Simulation summary

| formula | space group | system | functional | remark | result | experimental value |
|---|---|---|---|---|---|---|
| zinc-blende BeS | F-43m | (110) surface, 10.3 Å film | r2SCAN | - | surface energy 0.7 J/m2 | - |
| rhombohedral Al2GaScO6 | R3, rhombohedral | - | MACE-MPA-0 (machine-learned potential) | - | elastic Debye temperature 738.4 K | - |
| monoclinic Al2Ga5In3As10 | Pm, monoclinic | - | PBE | - | formation energy -0.3 eV/atom | - |
| monoclinic Sb6SSe2Te6 | Cm, monoclinic | - | SevenNet-l3i5+D3(BJ) (machine-learned potential) | - | bulk modulus 46 GPa | - |
| (10-10)-oriented trigonal Sn2ZnNi surface | P-3m1, trigonal | 7.3 Å film | PBE | - | surface energy 0.8 J/m2 | - |
| RbYCdN2 | P222 | - | optB88-vdW | - | volume 25 Å³/atom | - |
| SeS11 | C2 | - | PBE+D3(BJ) | - | density 2.498 g/cm³; mean distance to the nearest neighbour 2.088 Å; lattice constant c 4.459 Å; β of the conventional cell 90.28 °; mean distance from Se to its 2 nearest neighbours 2.238 Å; mean distance from S to its 2 nearest neighbours 2.094 Å | - |
| orthorhombic CsCNS | Pnma, orthorhombic | - | PBE | - | calculated smallest direct gap 4.299 eV | - |
| cubic Al12Nb | Im-3, cubic | zinc incorporated on the aluminum sublattice, 1 in 24 | PBEsol | - | lattice constant a 7.609 Å; mean distance from the doped site to its 11 nearest neighbours 2.838 Å; change in volume per atom -0.336 % | - |
| 2H-tin(IV) sulfide | - | two-dimensional crystal, 3 layers | PBE0@PBE | - | calculated band gap 2.8 eV | SnS2 (P-3m1): band gap 2.27 eV (monolayer) |
| orthorhombic Mg2LiNaF6 | Amm2, orthorhombic | - | PBEsol | - | volume 10 Å³/atom | - |
| Ge2NbTiO8 | C222 | - | PBEsol | - | lattice constant a 5.300 Å; lattice constant b 9.855 Å; lattice constant c 5.299 Å; density 4.968 g/cm³; mean distance to the nearest neighbour 1.914 Å; mean distance from Nb to its 6 nearest neighbours 1.997 Å | - |
| tetragonal AlInCs2BrCl5 | I4mm, tetragonal | - | HSE06 | doubtful: it includes the strain energy of another functional's geometry | energy of mixing from Cs2InAlBr6 and Cs2InAlCl6 in the Fm-3m structure 0.207 meV/atom | - |
| TiSi | Cmmm | (100) surface, 9.1 Å film | LDA | - | density of states within about 0.2 eV of the Fermi level 0.851 states/eV per atom | - |
| hexagonal boron nitride (BN) | P-6m2, hexagonal | two-dimensional crystal, 3 layers | rev-vdW-DF2 | - | cleavage energy 0.4 J/m2 | - |
| (11-20)-oriented rhombohedral NiCoSi4 surface | R-3m, rhombohedral | 5.7 Å film | LDA | - | work function 5.1 eV | - |
| tetragonal In2Ag2CsAs3 | P-4m2, tetragonal | tin incorporated on the indium sublattice, under -0.75% of biaxial strain in the (001) plane, 25% Sn | PBEsol | - | lattice constant a 4.381 Å; lattice constant c 10.84 Å; mean distance from the doped site to its 8 nearest neighbours 3.000 Å; change in volume per atom 0.589 % | - |
| (0001)-oriented hexagonal SnMn3 surface | P6_3/mmc, hexagonal | 6.4 Å film | r2SCAN | - | density of states within about 0.2 eV of the Fermi level 0.899 states/eV per atom; spin polarisation near the Fermi level -43.71 %; largest spin moment on one atom 3.498 μB | - |
| bcc Fe | Im-3m | (110) surface, 4.0 Å film | PBE | - | surface energy 2.4 J/m2 | Fe (Im-3m): mean surface energy 2.1 J/m² (generally measured just below the melting point) |
| orthorhombic ordered MoS1.5Se0.5 | Imm2, orthorhombic | - | r2SCAN+D3(BJ) | - | lattice constant a 3.201 Å; lattice constant b 25.05 Å; lattice constant c 5.542 Å | - |
| (11-20)-oriented rhombohedral PbCdSSe surface | R3m, rhombohedral | 4.1 Å film | PBEsol | - | ionization potential 5.1 eV | - |
| trigonal VTa2N3 | P3, trigonal | - | r2SCAN | - | formation energy -1.3 eV/atom | - |
| cubic SnTiBa2O6 | Fm-3m, cubic | - | LDA | - | volume 13 Å³/atom | - |
| orthorhombic TiThB4 | Cmmm, orthorhombic | neutral titanium monovacancy, 24-atom cell | PBEsol | - | density of states within about 0.4 eV of the Fermi level 0.356 states/eV per atom | - |